Computed values

According to DFT-HSE06, Si on Ga's site next to interstitial O in InGaZnO4 (P2/m) (Ga and Zn ordered in rows, charge 0, spin 1/2, about C1 symmetry, nucleus: O with 2 Ga at 1.82 to 2.11 Å and 2 Zn at 1.98 to 2.00 Å, 2.53 Å from the atom with the most spin) (remark: this charge is never the stable one) has a local p-channel spin population (PAW-sphere projection) of 0.016 electrons.
According to DFT-HSE06, a C_O center in monoclinic ZrHfO4 (Pc) (polar orthorhombic phase, Hf and Zr in alternate (001) planes, charge +1, spin 1/2, on the O site with 2 Hf and 2 Zr at a mean 2.19 Å, about C1 symmetry, nucleus: O with 2 Hf at 2.13 to 2.23 Å and 2 Zr at 2.15 to 2.24 Å, 2.79 Å from the atom with the most spin) (remark: this charge is never the stable one) has a local p-channel spin population (PAW-sphere projection) of 0.012 electrons.
At the DFT-HSE06 level, F on O's site in alpha-Al2O3 (R-3c) (charge 0, spin 1/2, about C2 symmetry, nucleus: O with 4 Al at 1.86 to 1.99 Å, 1.89 Å from the atom with the most spin, mean of 2 alike) (remark: this charge is never the stable one) shows a local p-channel spin population (PAW-sphere projection) of 0.007 electrons.
According to DFT-HSE06, a Cu_Ti center in tetragonal TiSrO3 (charge -2, spin 1/2, about C1 symmetry, nucleus: O with 1 Ti at 1.80 Å, 1 Cu at 2.07 Å and 4 Sr at 2.60 to 2.87 Å, 2.07 Å from the atom with the most spin) (remark: some of the distortion may be the host's own) has a local p-channel spin population (PAW-sphere projection) of 0.021 electrons.
At the DFT-HSE06 level, the H_i–v_Zn complex in ZnO (charge +1, spin 1, about Cs symmetry, nucleus: O with 4 Zn at 1.95 to 1.99 Å, 3.04 Å from the atom with the most spin, mean of 2 alike) shows a local p-channel spin population (PAW-sphere projection) of 0.030 electrons.
According to DFT-HSE06, the N_O–C_O complex in monoclinic HfO2 (P2_1/c) (charge +2, spin 1/2, on the O site with 3 Hf at a mean 2.08 Å and the O site with 3 Hf at a mean 2.08 Å, about C1 symmetry, nucleus: O with 4 Hf at 2.12 to 2.25 Å, 2.59 Å from the atom with the most spin) has a local p-channel spin population (PAW-sphere projection) of 0.012 electrons.
At the DFT-HSE06 level, interstitial B in BN (F-43m) (charge +2, spin 1/2, about C3v symmetry, nucleus: N with 4 B at 1.54 to 1.58 Å, 3.54 Å from the atom with the most spin, mean of 3 alike) (remark: this charge is never the stable one) shows a local p-channel spin population (PAW-sphere projection) of 0.002 electrons.
At the DFT-HSE06 level, the H_i–N_O complex in α-quartz SiO2 (P3_221) (charge +1, spin 1/2, about C1 symmetry, nucleus: O with 2 Si at 1.59 to 1.63 Å, 2.64 Å from the atom with the most spin) shows a local p-channel spin population (PAW-sphere projection) of 0.030 electrons.
According to DFT-HSE06, an Al_i center in AlN (charge 0, spin 1/2, about Cs symmetry, nucleus: N with 4 Al at 1.85 to 1.90 Å, 3.65 Å from the atom with the most spin) has a local p-channel spin population (PAW-sphere projection) of 0.033 electrons.
At the DFT-HSE06 level, B on Si's site next to O on N's site in beta-Si3N4 (P63/m) (charge -1, spin 1/2, on the N site with 3 Si at a mean 1.74 Å, about C1 symmetry, nucleus: O with 2 Si at 1.63 to 1.64 Å, part of the defect, 2.71 Å from the atom with the most spin) (remark: this charge is never the stable one) shows a local p-channel spin population (PAW-sphere projection) of 0.001 electrons.
At the DFT-HSE06 level, a vacancy of O next to a vacancy of Ti in rutile TiO2 (P42/mnm) (charge -1, spin 1/2, about C1 symmetry, nucleus: O with 2 Ti at 1.98 to 2.01 Å, with the most spin) (remark: this charge is never the stable one) shows a local p-channel spin population (PAW-sphere projection) of 0.699 electrons.
According to DFT-HSE06, a Zr_i center in monoclinic ZrO2 (P2_1/c) (charge +1, spin 1/2, about C1 symmetry, nucleus: O with 4 Zr at 2.13 to 2.28 Å, 3.41 Å from the atom with the most spin) has a local p-channel spin population (PAW-sphere projection) of 0.009 electrons.
According to DFT-HSE06, a vacancy of Mg next to interstitial H in MgO (Fm-3m) (charge +1, spin 1, about Cs symmetry, nucleus: O with 5 Mg at 2.12 to 2.24 Å, with the most spin) (remark: HSE06, which gave the structure, may spread the hole too far) has a local p-channel spin population (PAW-sphere projection) of 0.613 electrons.
According to DFT-HSE06, a v_La center in hexagonal La2O3 (P-3m1) (charge -2, spin 1/2, about Cs symmetry, nucleus: O with 4 La at 2.36 to 2.53 Å, 2.98 Å from the atom with the most spin) (remark: this charge is never the stable one; the state is in doubt) has a local p-channel spin population (PAW-sphere projection) of 0.025 electrons.
At the DFT-HSE06 level, Li on Ga's site in wurtzite GaN (P63mc) (charge 0, spin 1, about Cs symmetry, nucleus: N with 3 Ga at 1.95 Å and 1 Li at 2.33 Å, with the most spin, mean of 2 alike) shows a local p-channel spin population (PAW-sphere projection) of 0.503 electrons.
According to DFT-HSE06, a N_O center in orthorhombic Si2N2O (Cmc2_1) (charge +1, spin 1, about Cs symmetry, nucleus: N with 3 Si at 1.69 to 1.74 Å, 2.73 Å from the atom with the most spin, mean of 2 alike) (remark: HSE06, which gave the structure, may spread the hole too far) has a local p-channel spin population (PAW-sphere projection) of 0.061 electrons.
According to DFT-HSE06, P on O's site in β-Ga2O3 (C2/m) (charge +2, spin 1/2, on the O site with 3 Ga at a mean 1.91 Å, about C1 symmetry, nucleus: O with 3 Ga at 1.82 to 1.92 Å, 3.07 Å from the atom with the most spin) (remark: this charge is never the stable one) has a local p-channel spin population (PAW-sphere projection) of 0.024 electrons.
According to DFT-HSE06, a vacancy of Si in HfSiO4 (I41/amd) (charge -3, spin 1/2, about Cs symmetry, nucleus: O with 2 Hf at 2.05 to 2.13 Å and 1 O at 2.22 Å, with the most spin) (remark: this charge is never the stable one) has a local p-channel spin population (PAW-sphere projection) of 0.707 electrons.